Computed values

Task: estimate the HSE result for a Cd substitutional on Ga (Cd_Ga) in monoclinic Ga1 Nb5 Sb2 (C2/c, #15) (1 in 4).
Answer: mean density of states in a window of roughly ±0.4 eV centred on EF 0.386 states/eV per atom

Q: What does GGA-PBEsol give for cubic Er1 Tl1 (Pm-3m, #221)?
A: The mean density of states in a window of roughly ±0.4 eV centred on EF is 2.842 states/eV per atom, the spin polarization P close to the Fermi level is -80.63 % and the largest atomic spin magnetic moment is 2.419 μB.

Task: estimate the HSE result for Hf3AlN2 (P63/mmc).
Answer: mean density of states in a window of roughly ±0.4 eV centred on EF 0.273 states/eV per atom

Task: estimate the GGA-PBEsol result for monoclinic Ge2 Si1 Zr3 (C2/c, #15).
Answer: mean density of states in a window of roughly ±0.4 eV centred on EF 0.357 states/eV per atom and energy relative to the composition-weighted average of ZrSi and ZrGe in their Cmcm forms 6.446 meV per atom

Task: estimate the rev-vdW-DF2 result for a neutral Sn antisite on the Ge site (Sn_Ge) (4-fold site) in tetragonal ordered LaZn2Sn0.5Ge1.5 (P-4m2, #115) (30-atom cell).
Answer: mean density of states in a window of roughly ±0.4 eV centred on EF 0.431 states/eV per atom

Task: estimate the TASK result for a neutral P vacancy (next to 3 Ti and 3 V) in TiV3C2P2 (P3m1) (32-atom cell).
Answer: mean density of states in a window of roughly ±0.4 eV centred on EF 0.451 states/eV per atom

Task: estimate the r2SCAN+D3(BJ)-ATM result for orthorhombic P2 Ru3 Ti1 (Pmc2_1, #26).
Answer: mean density of states in a window of roughly ±0.4 eV centred on EF 0.388 states/eV per atom

Q: What does GGA-PBEsol give for a neutral O interstitial in In5AlN5As (P1) (24-atom cell)?
A: The mean density of states in a window of roughly ±0.4 eV centred on EF is 0.067 states/eV per atom.

Task: estimate the GGA-PBEsol result for a Cd substitutional on Mn (Cd_Mn) in Heusler MnCo2Ge (25% Cd).
Answer: mean density of states in a window of roughly ±0.4 eV centred on EF 0.517 states/eV per atom, spin polarization P close to the Fermi level 41.47 %, total magnetic moment per cell 15.03 μB and largest atomic spin magnetic moment 2.846 μB

Q: What does r2SCAN+SOC give for a Ga substitutional on Al (Ga_Al) (site 1 of 3) in tetragonal Ag1 Al5 (P4/mmm, #123) (1 in 20)?
A: The mean density of states in a window of roughly ±0.4 eV centred on EF is 0.348 states/eV per atom.

Task: estimate the HSE result for an O substitutional on C (O_C) (site 3 of 5) in rhombohedral C5 Hf1 Mo1 Zr3 (R3m, #160) (1 in 15).
Answer: mean density of states in a window of roughly ±0.4 eV centred on EF 0.185 states/eV per atom

Q: What does GGA-PBEsol give for S substituting for As in In5N2PAs2 (Cm) (1 in 6)?
A: The mean density of states in a window of roughly ±0.4 eV centred on EF is 0.127 states/eV per atom.